Relaxed structures from a DFT study of the aqueous equilibrium [Zr(H2PO4)(OH)(H2O)6]²⁺ + H3PO4 ⇌ [Zr(H2PO4)2(H2O)6]²⁺ + H2O; ligand, in any protonation state: phosphate

They can include metastable forms and fragments. Learned potentials proposed many of the starting structures.

A dissolved species (16 H, 14 O, 2 P and 1 Zr atoms, charge +2, singlet), relaxed in B3LYP-D4 in a continuum of water:
33
pbc="F F F"
Zr -0.508 -0.468 -0.495
O 3.098 -0.307 1.014
P 1.865 -0.171 2.025
O 0.704 -0.674 1.174
O 2.115 -1.19 3.207
O 1.744 1.187 2.613
O -0.396 1.584 -0.366
P -0.593 2.805 0.558
O 0.791 3.15 1.213
O -0.911 4.068 -0.341
O -1.709 2.604 1.528
O 1.622 -0.153 -1.319
O -2.074 0.055 1.031
O 0.111 -2.23 -1.767
O -1.151 -2.403 0.616
O -2.529 -1.045 -1.336
O -0.723 0.345 -2.637
H -0.447 -2.804 1.153
H -3.203 -1.458 -0.771
H -0.4 -0.166 -3.398
H -2.06 0.996 1.374
H 1.761 0.642 -1.859
H 0.708 -2.093 -2.521
H -0.22 4.318 -0.98
H 2.219 -2.123 2.946
H -2.59 -1.462 -2.212
H -0.523 -2.924 -2.015
H 2.348 -0.172 -0.658
H 1.188 2.401 1.771
H -0.421 1.261 -2.761
H 3.935 0.104 1.294
H -2.167 -0.55 1.784
H -1.585 -3.126 0.134

A dissolved species (14 H, 13 O, 2 P and 1 Zr atoms, charge +2, singlet), relaxed in B3LYP-D4 in a continuum of water:
30
pbc="F F F"
Zr -0.442 -0.231 0.412
O -0.546 0.86 -1.456
P -0.787 2.262 -0.837
O -0.943 1.825 0.651
O -2.13 2.911 -1.364
O 0.305 3.253 -1.112
O 1.623 0.253 0.228
P 2.66 0.704 -0.779
O 4.121 0.577 -0.235
O 2.575 2.195 -1.135
O 2.556 -0.192 -2.06
O -0.343 -2.304 1.27
O -2.343 -0.957 -0.549
O 0.459 0.093 2.472
O -2.082 -0.21 2.013
O 0.359 -1.64 -1.31
H -0.255 -1.786 -2.052
H -2.871 -1.671 -0.153
H -2.596 -1.022 2.166
H 1.414 -0.038 2.592
H 1.627 2.665 -1.137
H -0.77 -3.056 0.825
H 0.006 -0.237 3.265
H 0.681 -2.522 -1.051
H -2.408 -1.045 -1.514
H -2.725 0.515 1.93
H 1.779 -0.807 -2.018
H -0.434 -2.446 2.228
H -2.933 2.38 -1.216
H 4.443 -0.329 -0.073

A dissolved species (16 H, 14 O, 2 P and 1 Zr atoms, charge +2, singlet), relaxed in B3LYP-D4 in a continuum of water:
33
pbc="F F F"
Zr -0.477 -0.462 -0.503
O 3.123 -0.308 1.026
P 1.887 -0.155 2.03
O 0.725 -0.648 1.176
O 2.121 -1.172 3.218
O 1.776 1.207 2.613
O -0.363 1.591 -0.4
P -0.522 2.817 0.525
O 0.866 3.154 1.168
O -0.699 4.103 -0.384
O -1.634 2.616 1.505
O 1.66 -0.153 -1.32
O -2.05 0.086 1.001
O 0.158 -2.245 -1.739
O -1.129 -2.381 0.637
O -2.49 -1.062 -1.353
O -0.681 0.321 -2.657
H -0.429 -2.766 1.19
H -3.164 -1.477 -0.79
H -0.358 -0.204 -3.407
H -2.012 1.028 1.347
H 1.8 0.649 -1.85
H 0.759 -2.116 -2.493
H -1.568 4.183 -0.814
H 2.217 -2.107 2.96
H -2.542 -1.484 -2.227
H -0.474 -2.942 -1.983
H 2.381 -0.175 -0.655
H 1.243 2.413 1.751
H -0.371 1.232 -2.794
H 3.963 0.094 1.31
H -2.165 -0.519 1.75
H -1.549 -3.117 0.163

A dissolved species (16 H, 14 O, 2 P and 1 Zr atoms, charge +2, singlet), relaxed in B3LYP-D4 in a continuum of water:
33
pbc="F F F"
Zr -0.414 -0.491 -0.526
O 3.174 -0.137 0.995
P 1.938 -0.169 2.011
O 0.818 -0.715 1.133
O 2.275 -1.233 3.13
O 1.712 1.137 2.681
O -0.363 1.551 -0.309
P -0.605 2.74 0.647
O 0.752 3.124 1.327
O -0.831 4.042 -0.227
O -1.725 2.453 1.596
O 1.706 -0.175 -1.328
O -1.978 -0.091 1.048
O 0.084 -2.126 -2.031
O -0.977 -2.484 0.501
O -2.435 -1.08 -1.331
O -0.514 0.43 -2.641
H -0.237 -2.971 0.9
H -3.218 -0.84 -0.809
H -0.964 1.289 -2.697
H -1.998 0.846 1.407
H 2.43 -0.056 -0.677
H 1.008 -2.187 -2.327
H -1.706 4.102 -0.649
H 2.428 -2.143 2.818
H -2.677 -1.058 -2.271
H -0.266 -3.029 -1.966
H 1.807 0.504 -2.015
H 1.157 2.373 1.88
H -0.825 -0.107 -3.389
H 3.967 0.342 1.296
H -2.002 -0.708 1.796
H -1.523 -3.135 0.029

A dissolved species with 12 outer waters (40 H, 26 O, 2 P and 1 Zr atoms, charge +2, singlet), relaxed in B3LYP-D4 in a continuum of water:
69
pbc="F F F"
Zr 0.202 -0.13 -0.262
O 3.453 0.097 2.605
P 1.951 0.57 2.803
O 1.191 0.167 1.553
O 1.354 -0.246 4.023
O 1.937 2.021 3.157
O -0.244 1.887 0.022
P -0.712 2.931 1.043
O 0.536 3.637 1.693
O -1.396 4.085 0.22
O -1.63 2.343 2.078
O 2.187 0.669 -0.883
O -1.554 -0.164 1.131
O 1.128 -1.458 -1.923
O 0.592 -2.163 0.63
O -1.468 -1.389 -1.178
O -0.376 0.795 -2.287
H 0.475 -2.355 1.603
H -1.732 -2.218 -0.75
H -0.829 1.676 -2.267
H -1.697 0.714 1.574
H 2.817 1.177 -0.298
H 2.097 -1.421 -1.938
H -1.428 3.89 -0.774
H 1.038 -1.175 3.786
H -1.534 -1.504 -2.162
H 0.88 -2.415 -1.897
H 2.277 1.047 -1.795
H 1.089 3.027 2.289
H -0.809 0.223 -2.972
H 3.526 -0.739 2.034
H -1.729 -0.841 1.837
H 0.402 -2.973 0.102
O 3.479 -2.027 1.067
H 3.957 -1.84 0.244
H 2.539 -2.101 0.803
O -1.514 -1.101 -3.809
H -0.945 -1.601 -4.413
H -2.379 -0.962 -4.277
O -4.542 -2.595 3.963
H -5.152 -2.591 3.208
H -4.492 -3.527 4.229
O 0.344 -4.001 -1.354
H -0.512 -4.324 -1.678
H 0.953 -4.754 -1.427
O -1.336 0.886 4.459
H -0.403 0.606 4.488
H -1.388 1.467 3.668
O 1.059 4.339 -3.109
H 1.097 4.834 -3.941
H 1.516 3.486 -3.292
O 2.018 1.745 -3.346
H 1.126 1.341 -3.3
H 2.449 1.367 -4.128
O -3.912 -0.645 -4.968
H -3.863 -0.211 -5.835
H -4.429 -1.451 -5.128
O -2.089 -1.529 3.361
H -2.974 -1.905 3.584
H -1.974 -0.689 3.871
O -1.326 3.398 -2.307
H -2.053 3.66 -2.894
H -0.5 3.814 -2.68
O 0.331 -2.53 3.242
H -0.636 -2.327 3.39
H 0.522 -3.382 3.662
O 4.023 1.998 0.518
H 4.86 1.957 0.03
H 4.156 1.429 1.301

A dissolved species with 12 outer waters (40 H, 26 O, 2 P and 1 Zr atoms, charge +2, singlet), relaxed in B3LYP-D4 in a continuum of water:
69
pbc="F F F"
Zr -1.05 0.096 0.183
O 2.281 0.217 2.278
P 0.916 0.141 3.078
O -0.124 -0.2 2.011
O 0.994 -1.106 4.042
O 0.662 1.38 3.873
O -1.365 2.032 0.78
P -1.771 3.009 1.891
O -0.456 3.409 2.681
O -2.19 4.347 1.166
O -2.848 2.484 2.778
O 1.136 0.947 -0.069
O -2.916 0.046 1.54
O 0.098 -1.242 -1.207
O -1.512 -2.081 0.78
O -2.751 -0.488 -1.1
O -0.908 1.368 -1.694
H -0.889 -2.47 1.442
H -3.388 -1.223 -0.866
H -0.993 2.345 -1.598
H -3.015 0.827 2.142
H 1.761 0.622 0.62
H 0.65 -0.836 -1.911
H -1.771 4.422 0.258
H 0.81 -1.968 3.553
H -2.629 -0.472 -2.083
H -0.37 -2.052 -1.559
H 1.547 0.788 -0.946
H -0.018 2.634 3.174
H -1.323 1.067 -2.538
H 3.013 0.852 2.634
H -3.003 -0.758 2.074
H -1.572 -2.724 0.037
O -1.175 -3.5 -1.557
H -0.47 -4.193 -1.459
H -1.759 -3.776 -2.279
O -2.065 -0.052 -3.651
H -1.322 -0.564 -4.066
H -2.65 0.234 -4.369
O 1.846 0.201 -2.724
H 2.772 -0.052 -2.866
H 1.719 1.023 -3.224
O 0.123 -1.336 -4.604
H 0.148 -2.259 -4.305
H 0.819 -0.89 -4.083
O -4.445 -2.425 -0.47
H -5.072 -2.636 -1.18
H -3.954 -3.25 -0.322
O 0.399 -3.148 2.477
H 1.066 -3.137 1.744
H 0.338 -4.066 2.783
O 0.929 -5.097 -1.002
H 1.443 -4.371 -0.579
H 1.468 -5.389 -1.753
O 1.38 3.694 0.416
H 1.311 2.732 0.22
H 0.889 3.783 1.257
O -0.864 4.146 -1.161
H -0.832 4.836 -1.841
H 0.031 4.128 -0.742
O 3.958 3.907 1.364
H 4.57 3.857 0.613
H 3.054 3.865 0.965
O 4.087 1.822 3.075
H 4.971 1.427 3.035
H 4.1 2.585 2.434
O 1.932 -2.846 0.277
H 2.838 -2.507 0.328
H 1.411 -2.162 -0.195
